DFT results

Q: What does DFT (r2SCAN) give for an H that isn't a hydroxyl's at an O vacancy holding one H (charge 0; with one electron trapped on metals) in amorphous In-Zn oxide (In:Zn = 1:5) (remark: not checked against measurements; a learned potential made the glass; such forms are almost never the stable ones; most sites may ionize in a larger cell; some sites aren't minima in HSE06; some sites have a separate and much higher structure than the next lower charge's)?
A: The A$_{iso}$(¹H) (avg. of 9 sites) is 65 MHz, the minimum isotropic ¹H HFCC across 9 sites is 3.0 MHz, the A$_{iso}$(¹H) (maximum of 9 sites) is 136 MHz and the 1σ(A$_{iso}$) for ¹H over 9 sites is 44 MHz.

Task: estimate the LAK on r²SCAN geometries result for an H atom (neighbours Zn at 1.71 Å (which has 3 O), In at 1.98 Å (4 O); nearest O at 2.72 and 2.80 Å) at an O vacancy holding one H (charge 0; as H on metal; the missing O was bonded to 1 In, 1 Ga and 1 Zn; nearest metals Zn at 1.7 Å, Ga at 2.0 Å, In at 2.6 Å, Ga at 3.1 Å and Ga at 3.3 Å) in a-In–Ga–Zn–O with cation ratio In:Ga:Zn = 1:2:1 (remark: not checked against measurements; a learned potential made the glass; it may ionize in a larger cell; this form is never the stable one in HSE06).
Answer: ¹H isotropic hyperfine parameter a 90 MHz, smallest-magnitude principal value of the ¹H hyperfine tensor 82.0 MHz, second-strongest principal hyperfine coupling to the hydrogen-1 nucleus 82.0 MHz and ¹H hyperfine interaction along the principal axis of strongest coupling 105 MHz

Task: estimate the DFT (r2SCAN) result for an H atom (neighbours Ga at 1.62 Å (which has 3 O), Ga at 1.98 Å (4 O); nearest O at 2.58 and 2.62 Å) at an O vacancy holding one H (charge 0; as H on metal; the missing O was bonded to 1 In and 2 Ga; nearest metals Ga at 1.8 Å, Ga at 2.0 Å, In at 2.5 Å, In at 2.6 Å and Ga at 3.5 Å) in amorphous In-Ga-Zn oxide (In:Ga:Zn = 2:3:1) (remark: not checked against measurements; a learned potential made the glass; it may ionize in a larger cell; this form is never the stable one in HSE06).
Answer: ¹H isotropic hyperfine parameter a 16.6 MHz, smallest-magnitude principal value of the ¹H hyperfine tensor 14.3 MHz, second-strongest principal hyperfine coupling to the hydrogen-1 nucleus 14.6 MHz and ¹H hyperfine interaction along the principal axis of strongest coupling 21.0 MHz

Task: estimate the DFT (r2SCAN) result for an H that isn't a hydroxyl's at an O vacancy holding one H (charge 0; with one electron trapped on metals) in a-In–Ga–Zn–O with cation ratio In:Ga:Zn = 1:1:2 (remark: not checked against measurements; a learned potential made the glass; such forms are almost never the stable ones; some sites may ionize in a larger cell; some sites have a separate and much higher structure than the next lower charge's).
Answer: A$_{iso}$(¹H) (avg. of 22 sites) 44 MHz, minimum isotropic ¹H HFCC across 22 sites 4.0 MHz, A$_{iso}$(¹H) (maximum of 22 sites) 221 MHz, 1σ(A$_{iso}$) for ¹H over 22 sites 52 MHz, isotropic ¹H hyperfine constant averaged over the 4 sites coordinated by 1 Ga and 1 Zn 32 MHz and isotropic ¹H hyperfine constant averaged over the 3 sites coordinated by 1 In and 1 Zn 61 MHz

Q: What does HSE06 on r²SCAN geometries give for an H atom (no metal; nearest O at 2.75 and 2.83 Å; H at 0.746 Å) at an O vacancy with two H 2.3 and 2.4 Å away (charge +1; as H2; the missing O was bonded to 3 Ga; the metals nearest to the vacant site are Ga at 1.7 Å, Ga at 2.6 Å, Ga at 2.8 Å, Ga at 2.9 Å and Ga at 3.4 Å) in a-Ga-Zn-O (cation ratio Ga:Zn = 5:1) (remark: not checked against measurements; a learned potential made the glass; this form is never the stable one in HSE06)?
A: The ¹H isotropic hyperfine parameter a is 2.6 MHz, the smallest-magnitude principal value of the ¹H hyperfine tensor is -0.4 MHz, the second-strongest principal hyperfine coupling to the hydrogen-1 nucleus is 0.7 MHz and the ¹H hyperfine interaction along the principal axis of strongest coupling is 7.4 MHz.

Task: estimate the LAK on r²SCAN geometries result for an H that isn't a hydroxyl's at an O vacancy holding one H (charge 0; with one electron trapped on metals) in amorphous In-Ga-Zn oxide (In:Ga:Zn = 3:2:1) (remark: not checked against measurements; a learned potential made the glass; such forms are almost never the stable ones; most sites may ionize in a larger cell; some sites have a separate and much higher structure than the next lower charge's).
Answer: A$_{iso}$(¹H) (avg. of 14 sites) 66 MHz, minimum isotropic ¹H HFCC across 14 sites 4.0 MHz, A$_{iso}$(¹H) (maximum of 14 sites) 281 MHz, 1σ(A$_{iso}$) for ¹H over 14 sites 72 MHz, isotropic ¹H hyperfine constant averaged over the 5 sites coordinated by 1 Ga and 1 Zn 21 MHz and isotropic ¹H hyperfine constant averaged over the 3 sites coordinated by 1 In and 1 Ga 57 MHz

Q: What does LAK on r²SCAN geometries give for an H atom (neighbours In at 1.88 Å (which has 4 O), In at 2.01 Å (5 O), In at 2.15 Å (5 O); nearest O at 2.45 and 2.54 Å) at an O vacancy with one H 3.5 Å away (charge 0; as H on metal; the missing O was bonded to 3 In; the metals nearest to the vacant site are In at 2.0 Å, In at 2.3 Å, In at 2.5 Å, In at 2.8 Å and Zn at 3.4 Å) in a-In–Ga–Zn–O with cation ratio In:Ga:Zn = 5:1:6 (remark: not checked against measurements; a learned potential made the glass; it may ionize in a larger cell; this form is never the stable one in HSE06)?
A: The ¹H isotropic hyperfine parameter a is 17.8 MHz, the smallest-magnitude principal value of the ¹H hyperfine tensor is 16.6 MHz, the second-strongest principal hyperfine coupling to the hydrogen-1 nucleus is 16.9 MHz and the ¹H hyperfine interaction along the principal axis of strongest coupling is 19.7 MHz.

Task: estimate the DFT (r2SCAN) result for an H that isn't a hydroxyl's at an O vacancy holding one H (charge 0; with one electron trapped on metals) in a-In–Ga–Zn–O with cation ratio In:Ga:Zn = 3:1:2 (remark: not checked against measurements; a learned potential made the glass; such forms are almost never the stable ones; most sites may ionize in a larger cell).
Answer: A$_{iso}$(¹H) (avg. of 7 sites) 86 MHz, minimum isotropic ¹H HFCC across 7 sites 31 MHz, A$_{iso}$(¹H) (maximum of 7 sites) 125 MHz and 1σ(A$_{iso}$) for ¹H over 7 sites 34 MHz

Task: estimate the HSE06 on r²SCAN geometries result for an H atom (no metal; nearest O at 2.59 and 3.43 Å; H at 0.747 Å) at an O vacancy with two H 3.0 Å away (charge +1; as H2; the missing O was bonded to 1 Ga and 2 Zn; the metals nearest to the vacant site are Ga at 1.8 Å, Zn at 2.6 Å, Zn at 2.8 Å, In at 3.1 Å and Ga at 3.7 Å) in a-InGaZnO$_4$ (low density, 4.75 g/cc) (remark: not checked against measurements; a learned potential made the glass; the structure isn't a minimum in HSE06; this form is never the stable one in HSE06).
Answer: ¹H isotropic hyperfine parameter a 3.2 MHz, smallest-magnitude principal value of the ¹H hyperfine tensor 1.7 MHz, second-strongest principal hyperfine coupling to the hydrogen-1 nucleus 2.2 MHz and ¹H hyperfine interaction along the principal axis of strongest coupling 5.6 MHz

Task: estimate the LAK on r²SCAN geometries result for an H that isn't a hydroxyl's at an O vacancy holding one H (charge 0; with one electron trapped on metals) in a-In-Ga-O (cation ratio In:Ga = 1:1) (remark: not checked against measurements; a learned potential made the glass; such forms are almost never the stable ones; some sites may ionize in a larger cell; some sites have a separate and much higher structure than the next lower charge's).
Answer: A$_{iso}$(¹H) (avg. of 12 sites) 39 MHz, minimum isotropic ¹H HFCC across 12 sites 6.0 MHz, A$_{iso}$(¹H) (maximum of 12 sites) 126 MHz, 1σ(A$_{iso}$) for ¹H over 12 sites 42 MHz, A$_{iso}$, ¹H (mean, 3 sites bonded to 2 In) 48 MHz and isotropic ¹H hyperfine constant averaged over the 5 sites coordinated by 1 In and 1 Ga 17 MHz

Task: estimate the DFT (r2SCAN) result for an H atom (neighbours Ga at 1.70 Å (which has 4 O), Ga at 1.71 Å (2 O); nearest O at 2.37 and 2.58 Å) at an O vacancy holding one H (charge 0; as H on metal; the missing O was bonded to 3 Ga; nearest metals Ga at 1.9 Å, Ga at 2.2 Å, Ga at 2.3 Å, Ga at 3.0 Å and Ga at 3.5 Å) in amorphous Ga2O3 (remark: not checked against measurements; a learned potential made the glass; this form is never the stable one in HSE06).
Answer: ¹H isotropic hyperfine parameter a 101 MHz, smallest-magnitude principal value of the ¹H hyperfine tensor 96.0 MHz, second-strongest principal hyperfine coupling to the hydrogen-1 nucleus 98.0 MHz and ¹H hyperfine interaction along the principal axis of strongest coupling 110 MHz

Q: What does DFT (r2SCAN) give for an H atom (neighbours Ga at 1.62 Å (which has 2 O), In at 2.06 Å (5 O); nearest O at 2.36 and 2.48 Å) at an O vacancy with one H 2.8 Å away (charge 0; as H on metal; the missing O was bonded to 2 In and 1 Ga; the metals nearest to the vacant site are Ga at 1.8 Å, Ga at 2.3 Å, In at 2.4 Å, Zn at 2.5 Å and In at 2.9 Å) in a-In–Ga–Zn–O with cation ratio In:Ga:Zn = 4:2:3 (remark: not checked against measurements; a learned potential made the glass; it may ionize in a larger cell; this form is never the stable one in HSE06)?
A: The ¹H isotropic hyperfine parameter a is 162 MHz, the smallest-magnitude principal value of the ¹H hyperfine tensor is 158 MHz, the second-strongest principal hyperfine coupling to the hydrogen-1 nucleus is 159 MHz and the ¹H hyperfine interaction along the principal axis of strongest coupling is 168 MHz.